First-principles data

## Ga2In2S3Se (space group Cm), nanosheet, 2 monolayers
LDA results
remark: doubtful
valence band maximum below the vacuum level: 6.2 eV

## Ag3Pt, thin film exposing the (010) face, ~8 Å slab cut parallel to {110} of the cubic parent structure, with Cd occupying the outermost Ag sites
PBEsol results
electronic density of states near the Fermi level (within about 0.2 eV): 0.445 states/eV per atom

## C2NTi6(100) surface (space group P4_2/mnm), 9.9 Å thick film
SevenNet-0 (machine-learned potential) results
specific surface energy: 2.4 J/m2

## BaSeP2O8 (space group C2/m)
SG4 results
calculated band gap: 3.1 eV

## MnCo4Al5 (space group P4/mmm)
HISS results
net spin moment: 0.4 μB per atom

## KGaSe2 (space group C2/c), (001) surface, 5.4 Å film
HSE06 results
valence band maximum below the vacuum level: 5.8 eV

## S8TaVW2 (space group P3m1), neutral W vacancy (site 2 of 2), 36-atom supercell
r2SCAN+D3(BJ) results
remark: doubtful
cell spin magnetic moment: 4.107 Bohr magnetons

## NbW3 (space group P42/mmc), Sn substituting for Nb, 1 in 8
r2SCAN+rVV10 results
substitutional energy: 1.3 eV

## hexagonal Mn3Ge (space group P63/mmc), Mg substituting for Ge, 1 in 6
PBEsol results
electronic density of states near the Fermi level (within about 0.4 eV): 1.295 states/eV per atom
spin polarization near the Fermi level: 39.69 %
cell spin magnetic moment: 25.1 Bohr magnetons
maximum local spin moment: 1.503 Bohr magnetons

## Au2Co3Ta2 (space group R-3m)
EAM (force field) results
remark: without LO-TO splitting
highest Γ-point phonon frequency: 230 cm⁻¹

## Ge4Ni6Sc (space group P-6m2), Sn-on-Ge substitution (9-fold site), 1-in-12 replacement
r2SCAN results
substitutional energy: 1.1 eV

## H4O4P2Zn (space group Pmma), F-on-O substitution (2-fold site), 1-in-16 replacement
rVV10 results
substitutional energy: 2.1 eV

## Au3Zn (space group P-6m2), Ag-on-Zn substitution, 1-in-9 replacement
r2SCAN results
remark: doubtful
electronic density of states near the Fermi level (within about 0.4 eV): 0.369 states/eV per atom

## AgIn2Sn2(100) surface (space group I4mm), 13.0 Å thick film
HISS results
calculated band gap: 0.0 eV

## BMgO3Rb (space group P2_13), neutral Li interstitial, 24-atom supercell
LAK results
cell spin magnetic moment: 1 Bohr magnetons
maximum local spin moment: 0.100 Bohr magnetons

## C9Ge5Si2 (space group P1), Sb-on-Ge substitution (site 2 of 5), 1-in-15 replacement
vdW-DF3-opt1 results
electronic density of states near the Fermi level (within about 0.4 eV): 0.162 states/eV per atom